DFT results

Calculations on AlO₂Pt₃ (P3̄m1) with DFT-r2SCAN (remark: the magnetic order is undecided) yield a maximum on-site magnetic moment of 0.32 Bohr magnetons, a saturation magnetization of 0.07 T, a magnitude of the spin polarization at the Fermi level of 20 % and an energy of the lowest non-ferromagnetic order relative to the ferromagnetic state of 0.0 meV per magnetic atom.